Calculations on the (001) face of manganese cobalt silicide (MnCoSi) (space group Pnma, orthorhombic) (13.6 Å thick) with DFT (PBEsol) yield a mean distance to the closest neighbouring atom of 2.299 Å, a height difference between the highest and lowest nuclei in the film of 12.37 Å and a shortest interatomic distance of 2.205 Å. Calculations on a neutral Al antisite on the In site in ordered In₀.₅Al₀.₅N (space group R3m, rhombohedral) (28 atoms per supercell, pure elements as reference) with DFT (PBE) yield a defect formation enthalpy ΔHf of -3.29 eV. With DFT-LDA, we obtain for Y3In3Ga2N8 (space group Cm) a mean interatomic distance between gallium and its 6 nearest neighbouring atoms of 2.227 Å. With DFT-LDA, we obtain for intermetallic VAg₃(111) surface (space group Pm-3m, cubic) (9.5 Å thick) a workfunction of 4.57 eV. With LAK, we obtain for gallium aluminum nitride (GaAl₂N₃) (space group Cm, monoclinic) (remark: doubtful: it includes the strain energy of another functional's geometry) a formation energy from the elements of -1.30 eV atom⁻¹. With DFT (PBEsol), we obtain for molybdenum gallium sulfide (Mo₄GaS₈) (space group F-43m, cubic) a largest atomic spin magnetic moment of 0.085 μ_B. With DFT (PBEsol), we obtain for barium tantalum oxide (BaTaO₃) (space group R-3m, rhombohedral) (-2% biaxial strain in the (111) plane) a cell length a of 5.650 Å and a unit cell dimension c of 7.193 Å. With DFT (PBE), we obtain for a neutral C monovacancy in Ta₃CN₂ (space group P-6m2, hexagonal) (supercell of 24 atoms) a DOS near EF (about ±0.4 eV) of 0.304 states/eV per atom. Calculations on PbSnSe2 (space group R-3m) with DFT (r2SCAN) (remark: doubtful: it includes the strain energy of another functional's geometry) yield a formation energy from the elements of -0.55 eV atom⁻¹. With PET-OMat-S (machine-learned potential), we obtain for Sn₂PbSSe₂ (space group P-3m1, trigonal) an average volume per atom of 27.5 Å^3/atom. With DFT (PBE), we obtain for the (010) face of barium lanthanum niobium oxide (Ba₂LaNbO₆) (space group C2/m, monoclinic) (9.2 Å thick) an ionization potential (IP) of 5.02 eV. With DFT (PBEsol), we obtain for CrAgSeTe(11-20) surface (space group R3m, rhombohedral) (8.6 Å thick) a workfunction of 5.08 eV.